Calculated properties

We ran LDA on the lithium hexafluorozirconate(10-10) surface (#162) (4.3 Å slab) and found that its calculated smallest direct gap is 6.737 eV.